{"compound": "Langmuir–Hinshelwood step Zn(C2H5)2* + IrF6* → Zn(C2H5)2F* + IrF5* on Ir(111)", "method": "harmonic transition-state theory on RPBE//rev-vdW-DF2", "remark": "the path may rise further; only an estimate, as no saddle converged; a reactant or product has no intact minimum", "log10 of the forward rate constant in s⁻¹ at 200 °C, per site at unit coverages": 2.2, "log10 of the forward rate constant in s⁻¹ at 300 °C, per site at unit coverages": 4.0, "log10 of the forward rate constant in s⁻¹ at 400 °C, per site at unit coverages": 5.3}
{"compound": "SiCl3CH3(a) → SiCl2CH3(a) + Cl(a) on the Ru(0001) facet", "method": "harmonic transition-state theory on rev-vdW-DF2", "remark": "this method missed its lab check on barriers", "log10(k_f/s⁻¹) at 200 °C": 8.1, "log10(k_f/s⁻¹) at 300 °C": 8.9, "log10(k_f/s⁻¹) at 400 °C": 9.4, "log₁₀(k_−1/s⁻¹), reverse step, per site with θ = 1 for each reacting adsorbate, T = 300 °C": -10.1, "base-10 logarithm of the reactive sticking coefficient at 300 °C": -2.0}
{"compound": "elementary step cyclo[CCHCHCHCH]* + O* -> cyclo[CCCHCHCH]* + OH* on the Rh(211) surface", "method": "harmonic transition-state theory on rev-vdW-DF2", "remark": "this method missed its lab check on barriers", "log10 of the forward rate constant in s⁻¹ at 200 °C, per site at unit coverages": -1.9, "log10 of the forward rate constant in s⁻¹ at 300 °C, per site at unit coverages": 0.7, "log10 of the forward rate constant in s⁻¹ at 400 °C, per site at unit coverages": 2.5, "log₁₀(k_−1/s⁻¹), reverse step, per site with θ = 1 for each reacting adsorbate, T = 300 °C": 1.6}
{"compound": "the reaction N(CH3)2* → CH3NCH2* + H* on Al-terminated γ-TiAl(110)", "method": "harmonic transition-state theory on optB88-vdW//rev-vdW-DF2", "remark": "the same calculation in rev-vdW-DF2 missed its lab check on barriers", "log10(k_f/s⁻¹) at 200 °C": 1.1, "log10(k_f/s⁻¹) at 300 °C": 3.2, "log10(k_f/s⁻¹) at 400 °C": 4.6, "log₁₀(k_−1/s⁻¹), reverse step, per site with θ = 1 for each reacting adsorbate, T = 300 °C": 3.9}
{"compound": "the reaction SiHCl* → SiCl* + H* on Si-terminated NiSi2(111)", "method": "harmonic transition-state theory on optB88-vdW//rev-vdW-DF2", "remark": "the same calculation in rev-vdW-DF2 missed its lab check on barriers", "log10(k_f/s⁻¹) at 200 °C": 8.8, "log10(k_f/s⁻¹) at 300 °C": 9.5, "log10(k_f/s⁻¹) at 400 °C": 10.1, "log₁₀(k_−1/s⁻¹), reverse step, per site with θ = 1 for each reacting adsorbate, T = 300 °C": 9.5}
{"compound": "CH2CCHCCH(a) → CHCCHCCH(a) + H(a) on the Mo(321) facet", "method": "harmonic transition-state theory on r2SCAN+rVV10//rev-vdW-DF2", "remark": "the same calculation in rev-vdW-DF2 missed its lab check on barriers", "log10(k_f/s⁻¹) at 200 °C": 10.3, "log10(k_f/s⁻¹) at 300 °C": 10.8, "log10(k_f/s⁻¹) at 400 °C": 11.1, "log₁₀(k_−1/s⁻¹), reverse step, per site with θ = 1 for each reacting adsorbate, T = 300 °C": 4.7, "base-10 logarithm of the reactive sticking coefficient at 300 °C": 0.0}
{"compound": "the reaction SiHOC(CH3)(CHC(CH3)(O))* → acac* + SiH* on Co/Si-terminated CoSi(100)", "system": "acac: acetylacetonate", "method": "harmonic transition-state theory on r2SCAN+rVV10//rev-vdW-DF2", "remark": "the same calculation in rev-vdW-DF2 missed its lab check on barriers; the barrier may be too low, as DFT didn't follow the whole path; the slab's lower magnetic state isn't used", "log10(k_f/s⁻¹) at 200 °C": 1.2, "log10(k_f/s⁻¹) at 300 °C": 3.4, "log10(k_f/s⁻¹) at 400 °C": 4.9, "log₁₀(k_−1/s⁻¹), reverse step, per site with θ = 1 for each reacting adsorbate, T = 300 °C": 6.0}
{"compound": "reaction MoBr4* + SiCl3* → MoBr3* + SiBrCl3* on Mo/Si-terminated tetragonal MoSi2(110)", "method": "harmonic transition-state theory on optB88-vdW//rev-vdW-DF2", "remark": "the same calculation in rev-vdW-DF2 missed its lab check on barriers; close to its periodic image, so may depend on the cell's size; a much lower path may exist", "log10 of the forward rate constant in s⁻¹ at 200 °C, per site at unit coverages": -1.5, "log10 of the forward rate constant in s⁻¹ at 300 °C, per site at unit coverages": 1.0, "log10 of the forward rate constant in s⁻¹ at 400 °C, per site at unit coverages": 2.7, "log₁₀(k_−1/s⁻¹), reverse step, per site with θ = 1 for each reacting adsorbate, T = 300 °C": 7.0}
{"compound": "loss of the last ligand from Al(N(CH3)3)* to form Al* and N(CH3)3* on Co(0001)", "method": "harmonic transition-state theory on rev-vdW-DF2", "remark": "this method missed its lab check on barriers", "log10(k_f/s⁻¹) at 200 °C": 4.1, "log10(k_f/s⁻¹) at 300 °C": 5.7, "log10(k_f/s⁻¹) at 400 °C": 6.9, "log₁₀(k_−1/s⁻¹), reverse step, per site with θ = 1 for each reacting adsorbate, T = 300 °C": 9.0}
{"compound": "reaction AlCpCl2* → AlCpCl* + Cl* on Al/Rh-terminated RhAl(110)", "method": "harmonic transition-state theory on optB88-vdW//rev-vdW-DF2", "remark": "the same calculation in rev-vdW-DF2 missed its lab check on barriers", "log10(k_f/s⁻¹) at 200 °C": 9.6, "log10(k_f/s⁻¹) at 300 °C": 10.1, "log10(k_f/s⁻¹) at 400 °C": 10.4, "log₁₀(k_−1/s⁻¹), reverse step, per site with θ = 1 for each reacting adsorbate, T = 300 °C": 9.7, "base-10 logarithm of the reactive sticking coefficient at 300 °C": 0.0}
{"compound": "decomposition of chemisorbed or physisorbed AlClI3 to surface-bound AlClI2 and I on Al/Ir-terminated IrAl(110)", "method": "harmonic transition-state theory on rev-vdW-DF2", "remark": "this method missed its lab check on barriers; a bond is so stretched that an adsorbate may be little more than its pieces; the saddle has no imaginary mode on a rigid slab; further bonds break past the saddle", "log10(k_f/s⁻¹) at 200 °C": 12.0, "log10(k_f/s⁻¹) at 300 °C": 12.0, "log10(k_f/s⁻¹) at 400 °C": 12.0}
{"compound": "CO2* → CO* + O* on the Al-terminated Al3Ti(110) surface", "method": "harmonic transition-state theory on rev-vdW-DF2", "remark": "this method missed its lab check on barriers", "log10(k_f/s⁻¹) at 200 °C": 12.6, "log10(k_f/s⁻¹) at 300 °C": 12.8, "log10(k_f/s⁻¹) at 400 °C": 12.8, "log₁₀(k_−1/s⁻¹), reverse step, per site with θ = 1 for each reacting adsorbate, T = 300 °C": -1.5, "base-10 logarithm of the reactive sticking coefficient at 300 °C": 0.0}